TiVMo2N4 (P3m1), (11-20) slab, 7.0 Å film by PBEsol -> electron work function 3.85 eV
Zr2Zn3 (Fdd2), (100) slab, 9.3 Å film by HSE12s -> electron work function 3.69 eV
CoCuInBi (Pmc2_1), (110) slab, 16.1 Å film by BEEF-vdW -> electron work function 4.31 eV
Sc4PtNi2Au (R-3m), (11-20) slab, 4.6 Å film by PBEsol -> electron work function 3.39 eV
Nb2MnPd (P4/mmm), (110) surface, 6.1 Å film by HSE03 -> electron work function 4.26 eV
Hf2TaMoSi2 (Pmn2_1), (100) slab, 5.3 Å film by EV93 -> electron work function 3.44 eV
SrAgCu (I-4m2), (100) slab, 8.5 Å film by HSE06 -> electron work function 3.05 eV
ZrAuCu, (100) film, about 8 Å thick, with Ag for the outermost Au by HSE06 -> electron work function 3.78 eV